According to r2SCAN, Ni7O8(210) surface (space group Fm-3m) (remark: may be polar) has a surface energy σ of 1.7 J/m².